DFT results

formula  space group  functional  ρλ along the worst axis [×10⁻¹⁶ Ω m²]
Ta5GaAlSn  #69  r²SCAN  25.3